Formula, Space group, System, Method, Remark, Result
Ge, -, "Ni on a lattice site (Ni_Ge), neutral defects at 1e20 cm⁻³", r2SCAN + T-matrix and Boltzmann transport, "this method missed its lab check; rough, as its electronic state depends on the k-points", mean phonon scattering rate at 0.5 THz due solely to defect-induced IFC changes 3.7 ns⁻¹; mean phonon scattering rate at 1 THz due solely to defect-induced IFC changes 520 ns⁻¹; mean phonon scattering rate at 1.5 THz due solely to defect-induced IFC changes 44 ns⁻¹; mean phonon scattering rate at 2 THz due solely to defect-induced IFC changes 51 ns⁻¹; mean phonon scattering rate at 3 THz due solely to defect-induced IFC changes 85 ns⁻¹; mean phonon scattering rate at 4 THz due solely to defect-induced IFC changes 17 ns⁻¹
beta-Ga2O3, C2/m, "Bi on Ga's site, octahedral Ga site, neutral, 1e20 defects/cm³", r2SCAN + T-matrix and Boltzmann transport, this method missed its lab check; the longest shear waves are probably too slow, mean phonon scattering rate at 1 THz due solely to defect-induced IFC changes 0.79 ns⁻¹
4H-SiC, -, "Ni dopant on a Si site (Ni_Si), 4H structure, defect on Si_h with net charge -2 and 2 unpaired electrons, carrier scattering not included, 1e20 defects per cm³", PBEsol (partly with r2SCAN force constants) + T-matrix and Boltzmann transport, "the same calculation in r2SCAN missed its lab check on dopants that give free carriers; the defect's scattering is probably a little low; leaves out scattering by the defect's spin or reorientation; from a small supercell, whose images affect the defect strongly; the force constants are rough; sensitive to a small gap between the defect's levels", mean phonon scattering rate at 2 THz due solely to defect-induced IFC changes 670 ns⁻¹; mean phonon scattering rate at 3 THz due solely to defect-induced IFC changes 200 ns⁻¹; mean phonon scattering rate at 4 THz due solely to defect-induced IFC changes 120 ns⁻¹; mean phonon scattering rate at 6 THz due solely to defect-induced IFC changes 180 ns⁻¹; mean phonon scattering rate at 8 THz due solely to defect-induced IFC changes 150 ns⁻¹; mean phonon scattering rate at 12 THz due solely to defect-induced IFC changes 100 ns⁻¹
ZnSe (zinc selenide), -, "B dopant on a Se site (B_Se), charge state -1, 2 unpaired electrons, free-carrier scattering neglected, defect concentration 1 × 10²⁰ cm⁻³", PBEsol (partly with r2SCAN force constants) + T-matrix and Boltzmann transport, "the same calculation in r2SCAN missed its lab check on dopants that give free carriers; the defect's scattering is probably a little low; leaves out scattering by the defect's spin or reorientation; from a small supercell, whose images affect the defect strongly", mean phonon scattering rate at 0.5 THz due solely to defect-induced IFC changes 0.061 ns⁻¹; mean phonon scattering rate at 1 THz due solely to defect-induced IFC changes 1.6 ns⁻¹; mean phonon scattering rate at 1.5 THz due solely to defect-induced IFC changes 20 ns⁻¹; mean phonon scattering rate at 2 THz due solely to defect-induced IFC changes 42 ns⁻¹; mean phonon scattering rate at 3 THz due solely to defect-induced IFC changes 29 ns⁻¹
wurtzite ZnO, P63mc, "Br on O's site, charge +1, no free-carrier scattering, 1e20 defects/cm³", PBEsol (partly with r2SCAN force constants) + T-matrix and Boltzmann transport, the same calculation in r2SCAN missed its lab check on dopants that give free carriers; the defect's scattering is probably a little low; the longest shear waves are probably too slow, mean phonon scattering rate at 0.5 THz due solely to defect-induced IFC changes 0.012 ns⁻¹; mean phonon scattering rate at 1 THz due solely to defect-induced IFC changes 0.26 ns⁻¹
ZnInGaO4, R3m, "Ta on Zn's site, ordered model, charge +3, no free-carrier scattering, 1e20 defects/cm³", PBEsol (partly with r2SCAN force constants) + T-matrix and Boltzmann transport, "the same calculation in r2SCAN missed its lab check on dopants that give free carriers; the defect's scattering is probably a little low; the real, disordered material conducts heat much less well", mean phonon scattering rate at 0.5 THz due solely to defect-induced IFC changes 0.053 ns⁻¹; mean phonon scattering rate at 1 THz due solely to defect-induced IFC changes 1.3 ns⁻¹
zinc-blende GaAs, F-43m, "interstitial Pt, neutral, 1e20 defects/cm³", PBEsol (partly with r2SCAN force constants) + T-matrix and Boltzmann transport, "the same calculation in r2SCAN missed its lab check; rough, as an atom is too loosely held to be harmonic", mean phonon scattering rate at 0.5 THz due solely to defect-induced IFC changes 0.20 ns⁻¹; mean phonon scattering rate at 1 THz due solely to defect-induced IFC changes 59 ns⁻¹; mean phonon scattering rate at 1.5 THz due solely to defect-induced IFC changes 39 ns⁻¹; mean phonon scattering rate at 2 THz due solely to defect-induced IFC changes 95 ns⁻¹; mean phonon scattering rate at 3 THz due solely to defect-induced IFC changes 90 ns⁻¹; mean phonon scattering rate at 4 THz due solely to defect-induced IFC changes 55 ns⁻¹
bixbyite In2O3, "Ia-3, #206", "Co dopant on an In site (Co_In), In site of S6 symmetry, charge state +1, 1 unpaired electrons, carrier scattering excluded, 1×10^20 cm^-3 defects", r2SCAN + T-matrix and Boltzmann transport, this method missed its lab check on dopants that give free carriers; the defect's scattering is probably a little low; leaves out scattering by the defect's spin or reorientation; the change in the bonds probably reaches beyond the atoms calculated, mean phonon scattering rate at 0.5 THz due solely to defect-induced IFC changes 0.0082 ns⁻¹; mean phonon scattering rate at 1 THz due solely to defect-induced IFC changes 0.12 ns⁻¹; mean phonon scattering rate at 1.5 THz due solely to defect-induced IFC changes 0.61 ns⁻¹; mean phonon scattering rate at 2 THz due solely to defect-induced IFC changes 2.3 ns⁻¹; mean phonon scattering rate at 3 THz due solely to defect-induced IFC changes 24 ns⁻¹; mean phonon scattering rate at 4 THz due solely to defect-induced IFC changes 47 ns⁻¹
rutile GeO2, "P42/mnm, #136", "W dopant on a Ge site (W_Ge), +2 charge state, 1 × 10²⁰ defects per cm³, excluding phonon scattering by free carriers", HSE06 (partly with r2SCAN force constants) + T-matrix and Boltzmann transport, the same calculation in r2SCAN missed its lab check on dopants that give free carriers; the defect's scattering is probably a little low, mean phonon scattering rate at 1.5 THz due solely to defect-induced IFC changes 0.69 ns⁻¹; mean phonon scattering rate at 2 THz due solely to defect-induced IFC changes 62 ns⁻¹; mean phonon scattering rate at 3 THz due solely to defect-induced IFC changes 12 ns⁻¹; mean phonon scattering rate at 4 THz due solely to defect-induced IFC changes 54 ns⁻¹; mean phonon scattering rate at 6 THz due solely to defect-induced IFC changes 75 ns⁻¹; mean phonon scattering rate at 8 THz due solely to defect-induced IFC changes 74 ns⁻¹
AlN (aluminum nitride), -, "Pt dopant on an Al site (Pt_Al), charge state +1, 2 unpaired electrons, free-carrier scattering neglected, defect concentration 1 × 10²⁰ cm⁻³", HSE06 (partly with r2SCAN force constants) + T-matrix and Boltzmann transport, the same calculation in r2SCAN missed its lab check on dopants that give free carriers; the defect's scattering is probably a little low; leaves out scattering by the defect's spin or reorientation, mean phonon scattering rate at 2 THz due solely to defect-induced IFC changes 1.6 ns⁻¹; mean phonon scattering rate at 3 THz due solely to defect-induced IFC changes 13 ns⁻¹; mean phonon scattering rate at 4 THz due solely to defect-induced IFC changes 100 ns⁻¹; mean phonon scattering rate at 6 THz due solely to defect-induced IFC changes 170 ns⁻¹; mean phonon scattering rate at 8 THz due solely to defect-induced IFC changes 110 ns⁻¹; mean phonon scattering rate at 12 THz due solely to defect-induced IFC changes 92 ns⁻¹
zinc-blende AlP, -, "B dopant on a P site (B_P), neutral charge state, spin moment 2 μB, defect density 1×10²⁰ cm⁻³", PBEsol (partly with r2SCAN force constants) + T-matrix and Boltzmann transport, "the same calculation in r2SCAN missed its lab check; leaves out scattering by the defect's spin or reorientation; rough, as its electronic state depends on the k-points", mean phonon scattering rate at 1 THz due solely to defect-induced IFC changes 1.3 ns⁻¹; mean phonon scattering rate at 1.5 THz due solely to defect-induced IFC changes 13 ns⁻¹; mean phonon scattering rate at 2 THz due solely to defect-induced IFC changes 100 ns⁻¹; mean phonon scattering rate at 3 THz due solely to defect-induced IFC changes 99 ns⁻¹; mean phonon scattering rate at 4 THz due solely to defect-induced IFC changes 78 ns⁻¹; mean phonon scattering rate at 6 THz due solely to defect-induced IFC changes 70 ns⁻¹
zinc-blende InAs, F-43m, "interstitial Mg, charge +2, no free-carrier scattering, 1e20 defects/cm³", r2SCAN + T-matrix and Boltzmann transport, this method missed its lab check on dopants that give free carriers; the defect's scattering is probably a little low; the host's gap nearly or wholly closes in this functional, mean phonon scattering rate at 0.5 THz due solely to defect-induced IFC changes 0.033 ns⁻¹; mean phonon scattering rate at 1 THz due solely to defect-induced IFC changes 1.5 ns⁻¹; mean phonon scattering rate at 1.5 THz due solely to defect-induced IFC changes 37 ns⁻¹; mean phonon scattering rate at 2 THz due solely to defect-induced IFC changes 77 ns⁻¹
GaSb (gallium antimonide), -, "Ta dopant on a Ga site (Ta_Ga), neutral charge state, spin moment 2 μB, defect density 1×10²⁰ cm⁻³", PBEsol (partly with r2SCAN force constants) + T-matrix and Boltzmann transport, the same calculation in r2SCAN missed its lab check; leaves out scattering by the defect's spin or reorientation; the host's gap nearly or wholly closes in this functional; sensitive to a small gap between the defect's levels, mean phonon scattering rate at 0.5 THz due solely to defect-induced IFC changes 0.18 ns⁻¹; mean phonon scattering rate at 1 THz due solely to defect-induced IFC changes 6.8 ns⁻¹; mean phonon scattering rate at 1.5 THz due solely to defect-induced IFC changes 61 ns⁻¹; mean phonon scattering rate at 2 THz due solely to defect-induced IFC changes 41 ns⁻¹; mean phonon scattering rate at 3 THz due solely to defect-induced IFC changes 4.7 ns⁻¹
BN, F-43m, "La on B's site, charge +2, no free-carrier scattering, 1e20 defects/cm³", HSE06 (partly with r2SCAN force constants) + T-matrix and Boltzmann transport, "the same calculation in r2SCAN missed its lab check on dopants that give free carriers; the defect's scattering is probably a little low; from a small supercell, whose images affect the defect strongly", mean phonon scattering rate at 3 THz due solely to defect-induced IFC changes 0.24 ns⁻¹; mean phonon scattering rate at 4 THz due solely to defect-induced IFC changes 0.81 ns⁻¹; mean phonon scattering rate at 6 THz due solely to defect-induced IFC changes 4.7 ns⁻¹; mean phonon scattering rate at 8 THz due solely to defect-induced IFC changes 19 ns⁻¹; mean phonon scattering rate at 12 THz due solely to defect-induced IFC changes 180 ns⁻¹; mean phonon scattering rate at 16 THz due solely to defect-induced IFC changes 170 ns⁻¹
beta-Si3N4, -, "interstitial P atom (P_i), 1 × 10²⁰ cm⁻³ defects in the +2 charge state, 1 unpaired electron each, excluding scattering by free carriers", HSE06 (partly with r2SCAN force constants) + T-matrix and Boltzmann transport, the same calculation in r2SCAN missed its lab check on dopants that give free carriers; the defect's scattering is probably a little low; leaves out scattering by the defect's spin or reorientation; this method makes the pure crystal's conductivity far too high, mean phonon scattering rate at 2 THz due solely to defect-induced IFC changes 1.0 ns⁻¹; mean phonon scattering rate at 3 THz due solely to defect-induced IFC changes 17 ns⁻¹; mean phonon scattering rate at 4 THz due solely to defect-induced IFC changes 14 ns⁻¹; mean phonon scattering rate at 6 THz due solely to defect-induced IFC changes 49 ns⁻¹; mean phonon scattering rate at 8 THz due solely to defect-induced IFC changes 74 ns⁻¹; mean phonon scattering rate at 12 THz due solely to defect-induced IFC changes 110 ns⁻¹
monoclinic HfO2, -, "Cu dopant on a Hf site (Cu_Hf), q = -2, spin 1/2, with off-center relaxation of Cu, defects at 1×10²⁶ m⁻³, phonon-electron scattering omitted", PBEsol (partly with r2SCAN force constants) + T-matrix and Boltzmann transport, the same calculation in r2SCAN missed its lab check on dopants that give free carriers; the defect's scattering is probably a little low; leaves out scattering by the defect's spin or reorientation; the host's anharmonic force constants fit less well than usual, mean phonon scattering rate at 1.5 THz due solely to defect-induced IFC changes 15 ns⁻¹; mean phonon scattering rate at 2 THz due solely to defect-induced IFC changes 90 ns⁻¹; mean phonon scattering rate at 3 THz due solely to defect-induced IFC changes 77 ns⁻¹; mean phonon scattering rate at 4 THz due solely to defect-induced IFC changes 77 ns⁻¹; mean phonon scattering rate at 6 THz due solely to defect-induced IFC changes 95 ns⁻¹; mean phonon scattering rate at 8 THz due solely to defect-induced IFC changes 100 ns⁻¹
Si, -, "interstitial Pd atom (Pd_i), neutral defects at 1e20 cm⁻³", r2SCAN + T-matrix and Boltzmann transport, "this method missed its lab check; rough, as an atom is too loosely held to be harmonic", mean phonon scattering rate at 1 THz due solely to defect-induced IFC changes 0.53 ns⁻¹; mean phonon scattering rate at 1.5 THz due solely to defect-induced IFC changes 3.8 ns⁻¹; mean phonon scattering rate at 2 THz due solely to defect-induced IFC changes 25 ns⁻¹; mean phonon scattering rate at 3 THz due solely to defect-induced IFC changes 280 ns⁻¹; mean phonon scattering rate at 4 THz due solely to defect-induced IFC changes 120 ns⁻¹; mean phonon scattering rate at 6 THz due solely to defect-induced IFC changes 40 ns⁻¹